{"compound": "hexagonal delafossite CuScO₂", "method": "r²SCAN+U", "calculated density [g/cm³]": 4.57}
{"compound": "Sr₂Pd₆Si", "space_group": "R-3m, #166", "method": "r²SCAN", "calculated density [g/cm³]": 8.37, "E_hull (compound itself excluded from the hull) [meV/atom]": -13, "cohesive energy [eV per atom]": 4.36, "total density of states (TDOS) at EF [per eV per atom]": 0.23}
{"compound": "InHf₂GeTe₂", "space_group": "P6₃/mmc, #194", "method": "r²SCAN+rVV10", "calculated density [g/cm³]": 7.90, "E_hull (compound itself excluded from the hull) [meV/atom]": 81, "cohesive energy [eV per atom]": 4.84, "total density of states (TDOS) at EF [per eV per atom]": 0.36}
{"compound": "CeNiRhAs2", "space_group": "P4/nmm", "method": "r²SCAN", "calculated density [g/cm³]": 8.69, "E_hull (compound itself excluded from the hull) [meV/atom]": -17, "cohesive energy [eV per atom]": 4.95, "total density of states (TDOS) at EF [per eV per atom]": 0.49}
{"compound": "Ni₈OSe₁₅", "space_group": "Cm, #8", "method": "r²SCAN", "calculated density [g/cm³]": 6.43, "E_hull (compound itself excluded from the hull) [meV/atom]": 83, "cohesive energy [eV per atom]": 3.55, "total density of states (TDOS) at EF [per eV per atom]": 0.11}
{"compound": "Cs₃ZnF₅", "space_group": "I4/mcm, #140", "method": "r²SCAN", "calculated density [g/cm³]": 4.64, "E_hull (compound itself excluded from the hull) [meV/atom]": 16, "cohesive energy [eV per atom]": 3.71}
{"compound": "RbNbO₃", "space_group": "P4mm, #99", "method": "r²SCAN", "calculated density [g/cm³]": 4.64, "E_hull (compound itself excluded from the hull) [meV/atom]": 19, "cohesive energy [eV per atom]": 5.85}
{"compound": "Ta8Si4BiSb3", "space_group": "I422", "method": "r²SCAN", "calculated density [g/cm³]": 10.42, "E_hull (compound itself excluded from the hull) [meV/atom]": 828, "cohesive energy [eV per atom]": 5.43, "total density of states (TDOS) at EF [per eV per atom]": 0.59}